{"formula": "the aqueous equilibrium [Hf(HO2)(OH)3(H2O)2] + H2O2 ⇌ [Hf(HO2)2(OH)2(H2O)2] + H2O", "case": "ligand, in any protonation state: peroxide", "xc": "r²SCAN-D4/SMD//B3LYP-D4 with 12 explicit outer waters", "remark": "not checked against measurements, and ωB97M-V/SMD's mean absolute error on binding constants is 1.8 log units", "logarithmic equilibrium constant log K at 25 °C": 0.1}
{"formula": "the aqueous equilibrium [Hf(OH)4(H2O)2] + C3H7NO2 ⇌ [Hf(C3H6NO2)(OH)3(H2O)] + 2 H2O", "case": "ligand, in any protonation state: L-alaninate", "xc": "DLPNO-CCSD(T)/CBS//B3LYP-D4 plus ωB97M-V/SMD solvation with no outer waters", "remark": "not checked against measurements, and ωB97M-V/SMD's mean absolute error on binding constants is 8.1 log units", "logarithmic equilibrium constant log K at 25 °C": 7.5}
{"formula": "exchange equilibrium [Sn(OH)6]^2- + H2O2 <=> [Sn(HO2)(OH)5]^2- + H2O in aqueous medium", "case": "ligand, in any protonation state: peroxide", "xc": "ωB97M-V/SMD//B3LYP-D4 with 12 explicit outer waters", "remark": "not checked against measurements, and ωB97M-V/SMD's mean absolute error on binding constants is 1.8 log units", "logarithmic equilibrium constant log K at 25 °C": 2.5, "standard-state reaction Gibbs free energy (25 °C) [kJ/mol]": -14.5}
{"formula": "exchange equilibrium [WO2F2(OH)2]^2- + HF <=> [WO2F3(OH)]^2- + H2O in aqueous medium", "xc": "ωB97M-V/SMD//B3LYP-D4 with 12 explicit outer waters", "remark": "not checked against measurements, and ωB97M-V/SMD's mean absolute error on binding constants is 1.8 log units; a structure keeps a stray imaginary mode", "logarithmic equilibrium constant log K at 25 °C": 2.4, "standard-state reaction Gibbs free energy (25 °C) [kJ/mol]": -14.0}
{"formula": "substitution step from [TiF3(OH)(H2O)2] + HF to [TiF4(H2O)2] + H2O in water", "xc": "ωB97M-V/SMD//B3LYP-D4 with 12 explicit outer waters plus a DLPNO-CCSD(T) correction found without them", "remark": "not checked against measurements, and ωB97M-V/SMD's mean absolute error on binding constants is 1.8 log units", "logarithmic equilibrium constant log K at 25 °C": 5.0}
{"formula": "complexation of aqueous WO2(OH)2(H2O)2 by C3H6O3 to form WO(C3H4O3)(OH)2(H2O) plus 2 H2O", "case": "ligand, in any protonation state: L-lactate", "xc": "ωB97M-V/SMD//B3LYP-D4 with 12 explicit outer waters", "remark": "not checked against measurements, and ωB97M-V/SMD's mean absolute error on binding constants is 1.8 log units", "logarithmic equilibrium constant log K at 25 °C": 2.5, "standard-state reaction Gibbs free energy (25 °C) [kJ/mol]": -14.1}
{"formula": "the aqueous equilibrium [CrO2F3]⁻ + HF ⇌ [CrOF4(OH)]⁻", "xc": "ωB97M-V/SMD//B3LYP-D4 with no outer waters", "remark": "not checked against measurements, and ωB97M-V/SMD's mean absolute error on binding constants is 8.1 log units", "logarithmic equilibrium constant log K at 25 °C": -22.3, "standard-state reaction Gibbs free energy (25 °C) [kJ/mol]": 127.3}
{"formula": "the aqueous equilibrium [Zr(OH)2(H2O)6]²⁺ + C2H2O4 ⇌ [Zr(C2O4)(H2O)6]²⁺ + 2 H2O", "case": "ligand, in any protonation state: oxalate", "xc": "DLPNO-CCSD(T)/CBS//B3LYP-D4 plus ωB97M-V/SMD solvation with no outer waters", "remark": "not checked against measurements, and ωB97M-V/SMD's mean absolute error on binding constants is 8.1 log units", "logarithmic equilibrium constant log K at 25 °C": 12.9}
{"formula": "reaction [SiO(OH)3]⁻ + C2H6O2 ⇌ [SiO(C2H5O2)(OH)2]⁻ + H2O in aqueous solution", "case": "ligand, in any protonation state: ethylene glycol", "xc": "r²SCAN-D4/SMD//B3LYP-D4 with 12 explicit outer waters", "remark": "not checked against measurements, and ωB97M-V/SMD's mean absolute error on binding constants is 1.8 log units", "logarithmic equilibrium constant log K at 25 °C": -0.1}
{"formula": "reaction of [HfCl(OH)5]²⁻ with Cl⁻ and H⁺ in water to give [HfCl2(OH)4]²⁻ and H2O", "xc": "ωB97M-V/SMD//B3LYP-D4 with 12 explicit outer waters", "remark": "not checked against measurements, and ωB97M-V/SMD's mean absolute error on binding constants is 1.8 log units", "logarithmic equilibrium constant log K at 25 °C": 2.4, "standard-state reaction Gibbs free energy (25 °C) [kJ/mol]": -13.9}
{"formula": "complexation reaction [VO(OH)3] + C2H2O4 → [VO(C2O4)(OH)(H2O)2] in water", "case": "ligand, in any protonation state: oxalate", "xc": "ωB97M-V/SMD//B3LYP-D4 with 12 explicit outer waters", "remark": "not checked against measurements, and ωB97M-V/SMD's mean absolute error on binding constants is 1.8 log units", "logarithmic equilibrium constant log K at 25 °C": 4.2, "standard-state reaction Gibbs free energy (25 °C) [kJ/mol]": -23.8}
{"formula": "the aqueous equilibrium [Hf(OH)2(H2O)6]²⁺ + HSO4⁻ + H⁺ ⇌ [Hf(SO4)(H2O)7]²⁺ + H2O", "case": "ligand, in any protonation state: sulfate", "xc": "DLPNO-CCSD(T)/CBS//B3LYP-D4 plus ωB97M-V/SMD solvation with no outer waters and a literature proton hydration energy", "remark": "not checked against measurements, and ωB97M-V/SMD's mean absolute error on binding constants is 8.1 log units", "logarithmic equilibrium constant log K at 25 °C": 4.4}
{"formula": "substitution step from [B(OH)3] + C6H8O7 to [B(C6H6O7)(OH)(H2O)] + H2O in water", "case": "ligand, in any protonation state: citrate", "xc": "ωB97M-V/SMD//B3LYP-D4 with no outer waters", "remark": "not checked against measurements, and ωB97M-V/SMD's mean absolute error on binding constants is 8.1 log units", "logarithmic equilibrium constant log K at 25 °C": -3.5, "standard-state reaction Gibbs free energy (25 °C) [kJ/mol]": 19.8}
{"formula": "reaction [Zr(OH)4(H2O)2] + CH3O3S⁻ + H⁺ ⇌ [Zr(CH3O3S)(OH)3(H2O)2] + H2O in aqueous solution", "case": "ligand, in any protonation state: methanesulfonate", "xc": "r²SCAN-D4/SMD//B3LYP-D4 with 12 explicit outer waters", "remark": "not checked against measurements, and ωB97M-V/SMD's mean absolute error on binding constants is 1.8 log units", "logarithmic equilibrium constant log K at 25 °C": 2.8}
{"formula": "complexation of aqueous TaO(OH)3(H2O)2 by C4H4O4 to form Ta(C4H2O4)(OH)3(H2O) plus 2 H2O", "case": "ligand, in any protonation state: maleate", "xc": "ωB97M-V/SMD//B3LYP-D4 with 12 explicit outer waters plus a DLPNO-CCSD(T) correction found without them", "remark": "not checked against measurements, and ωB97M-V/SMD's mean absolute error on binding constants is 1.8 log units", "logarithmic equilibrium constant log K at 25 °C": -0.4}
{"formula": "reaction [CrOF4(OH)]⁻ + HF ⇌ [CrOF5]⁻ + H2O in aqueous solution", "xc": "r²SCAN-D4/SMD//B3LYP-D4 with no outer waters", "remark": "not checked against measurements, and ωB97M-V/SMD's mean absolute error on binding constants is 8.1 log units", "logarithmic equilibrium constant log K at 25 °C": -0.8}